crystal & system & functional & total magnetic moment per atom [μB per atom] \\
\hline
(001)-oriented beta-cobalt surface & 19.3 Å slab & PBEsol & 1.63 \\